Crystal & Space group & System & Functional & Remark & Result \\
\hline
tetragonal AlAu & P4/nmm & (001) surface plane, 10.5 Å thick & DFT-LDA & doubtful & density of states within about 0.2 eV of the Fermi level 0.298 states/eV per atom \\
orthorhombic Al$_{4}$Co$_{2}$Ru$_{3}$Ta & Amm2 & - & DFT (PBEsol) & - & density of states within about 0.2 eV of the Fermi level 0.378 states/eV per atom; shear modulus (Hill average) 117.6 GPa; Young's modulus (Hill average) 298.7 GPa; Poisson's ratio (Hill average) 0.271; longitudinal speed of sound in a polycrystal 6.432 km/s; transverse speed of sound in a polycrystal 3.608 km/s \\
Mn3FeSe4F4 & P3m1 & - & rev-vdW-DF2 & - & density of states within about 0.4 eV of the Fermi level 0.647 states/eV per atom; spin polarisation near the Fermi level 7.08 %; largest spin moment on one atom 3.771 μB \\
cubic Rh$_{3}$Ti & Pm$\bar{3}$m & Y at the Ti position, 12.5% Y doping & BEEF-vdW & - & density of states within about 0.4 eV of the Fermi level 0.967 states/eV per atom \\
Co3Ga2Ge2 & Immm & (100) surface, 9.7 Å film & optB88-vdW & - & work function 4.85 eV \\
tetragonal AuGe$_{2}$Zr$_{2}$ & P4/mbm & (100) surface plane, 13.6 Å thick & r2SCAN meta-GGA & - & mean distance to the nearest neighbour 2.622 Å; distance between the film's outermost nuclei 12.28 Å; shortest distance between two atoms 2.468 Å \\
tetragonal Pd$_{9}$TeY$_{2}$ & P4/mmm & In at the Pd position (site 2 of 4), site fraction 1/36 & DFT (PBEsol) & - & density of states within about 0.4 eV of the Fermi level 0.427 states/eV per atom \\
triclinic MgPPd$_{3}$ & P$\bar{1}$ & neutral Pd-on-P antisite defect, 30-atom supercell, referenced to the pure elements & optPBE-vdW & doubtful: it includes the strain energy of another functional's geometry & defect formation energy 1.52 eV \\
Ga3Al3P5As & P2 & neutral P-on-Al antisite (next to 1 As and 3 P), 24-atom cell & HLE17 & - & calculated gap between filled and empty levels 0.000 eV \\
cubic CoH$_{6}$LaSr & F$\bar{4}$3m & neutral La self-interstitial, 36-atom supercell, referenced to the pure elements & r2SCAN meta-GGA & doubtful & defect formation energy 4.48 eV \\
hexagonal In$_{3}$La$_{10}$Sb$_{3}$ & P$\bar{6}$2m & neutral vacancy on the In sublattice, 32-atom supercell, referenced to the pure elements & r2SCAN meta-GGA & - & defect formation energy 2.15 eV \\
tetragonal Al$_{3}$Au$_{4}$GeSr$_{2}$ & P$\bar{4}$m2 & neutral Al-on-Ge antisite defect, 40-atom supercell & MGGAC & - & density of states within about 0.4 eV of the Fermi level 0.392 states/eV per atom \\
Ta5VPt2 & P-4m2 & - & r2SCAN meta-GGA & - & volume 16.8 Å³ per atom \\
tetragonal Ba$_{3}$In$_{8}$La$_{2}$Sr$_{3}$ & I4/mmm & - & SevenNet-0 (machine-learned potential) & - & energy of formation -0.46 eV per atom \\
rhombohedral Al$_{2}$Ga$_{3}$In$_{2}$P$_{7}$ & R3m & Ge at the Al position (site 1 of 2), 16.7% Ge doping & r2SCAN meta-GGA & doubtful & net spin moment of the cell 0.250 μB; largest spin moment on one atom 0.039 μB \\
tetragonal AgIn$_{3}$Ti$_{12}$ & P4/mmm & neutral vacancy on the Ti sublattice (site 1 of 5), 32-atom supercell & r2SCAN meta-GGA & - & mean outward shift of the defect site's first shell of neighbours -0.032 Å; largest shift of a host atom 0.160 Å \\
ScCuHfSe4 & Imma & Co substituting for Cu, 1 in 4 & DFT (PBEsol) & doubtful: the moment doesn't fit the electron count, so bands are partly filled on this k-mesh & net spin moment of the cell 2.229 μB; largest spin moment on one atom 1.847 μB \\
Ba2Au3Sn4As & P-4m2 & neutral Ba vacancy, 30-atom cell & DFT (PBEsol) & - & density of states within about 0.4 eV of the Fermi level 0.435 states/eV per atom \\
In$_{3}$Ru & - & slab model of the (100) surface, ~7 Å thick, outermost In replaced by Pb & BEEF-vdW & - & work function 4.27 eV \\
orthorhombic Nb$_{2}$Se$_{8}$TaW & Imm2 & - & GAM & doubtful: the cell's symmetry or starting geometry may have kept it from a lower structure & density of states within about 0.4 eV of the Fermi level 0.608 states/eV per atom \\
orthorhombic Ag$_{4}$Al$_{3}$ & Immm & neutral interstitial N, 35-atom host supercell, Ag-rich regime & PET-OMat-S (machine-learned potential) & - & defect formation energy -0.04 eV \\
tetragonal AlNiRu$_{2}$SiTi & I4mm & - & PBEsol+DMFT & - & largest lasting moment of a d shell in the paramagnet 0.081 μB; largest instantaneous moment of a d shell 1.562 μB; mass enhancement of the quasiparticles 1.151 \\
tetragonal RuSc$_{2}$Zn$_{2}$ & I4/mmm & (110) surface plane, 4.5 Å thick & HISS & - & calculated band gap 0.00 eV \\
tetragonal Al$_{3}$As$_{3}$Ga$_{2}$Sb$_{2}$ & I$\bar{4}$m2 & - & DFT (PBEsol) & without LO-TO splitting & top optical phonon 362 cm⁻¹ \\
Sc2SeS & P63/mmc & (11-20) surface, 7.3 Å film & r2SCAN meta-GGA & - & mean distance to the nearest neighbour 2.532 Å; distance between the film's outermost nuclei 5.944 Å; shortest distance between two atoms 2.452 Å \\
hexagonal CN$_{4}$Ta$_{5}$ & P$\bar{6}$m2 & neutral vacancy on the Ta sublattice (site 1 of 3), 40-atom supercell, referenced to the pure elements & HSE06 hybrid DFT & doubtful: it includes the strain energy of another functional's geometry & defect formation energy 4.36 eV \\
triclinic Al$_{3}$GaInSb$_{5}$ & P1 & Tl at the Al position (site 3 of 3), site fraction 1/9 & r2SCAN meta-GGA & - & calculated widest gap near the Fermi level 0.814 eV; calculated gap between filled and empty levels 0.814 eV \\
orthorhombic AsCCr$_{3}$ & Cmcm & (110) surface plane, 8.4 Å thick & HSE06 hybrid DFT & not the ground state & net moment 1.69 μB per atom \\
LaPt & Fm-3m & - & rev-vdW-DF2 & - & density of states within about 0.2 eV of the Fermi level 0.506 states/eV per atom; mean Fermi velocity 7.373 10⁵ m/s \\
hexagonal Al$_{3}$Ir & P6$_{3}$/mmc & Li at the Ir position, 5.56% Li doping & HSEsol & - & density of states within about 0.4 eV of the Fermi level 0.168 states/eV per atom \\
trigonal Co$_{6}$NiPd & P3m1 & (11$\bar{2}$0) surface plane, 3.8 Å thick & HSEsol & doubtful: the run may have ended in a false, metastable or unconverged electronic or spin state & work function 4.18 eV \\
tetragonal BiTi$_{2}$ & I4/mmm & (100) surface plane, 6.1 Å thick & BEEF-vdW & - & density of states within about 0.2 eV of the Fermi level 1.696 states/eV per atom \\